{"compound": "TlPbF₃", "space_group": "Pm3̄m, No. 221", "method": "HSE", "assured density-of-states mass of the holes in HSE06 [mₑ]": 0.33, "complexity factor of the electrons in HSE06": 2.8, "electron mass in HSE06, in the lightest direction [mₑ]": 0.92, "electron mass in HSE06, in the heaviest direction [mₑ]": 0.92, "least vertical distance from the electrons' band to the next, near its edge, in HSE06 [eV]": 0.41, "assured complexity factor of the electrons in HSE06": 2.8}